Simulation summary

At the r2SCAN+rVV10 level, Bi$_2$Cs$_2$MnS$_5$ [Pnma] shows a V$_{zz}$(Mn) of 1.58 ×10²¹ V/m², an EFG asymmetry parameter η at the Mn site of 0.08, a magnitude of C$_Q$(Mn) of 12.6 MHz and a Mn NQR frequency ν$_{NQR}$ (highest line) of 3.77 MHz.

According to r²SCAN, Au$_3$MnZn$_5$ [P6$_3$/mcm] has a D(E$_F$) with spin-orbit interaction of 0.22 per eV per atom.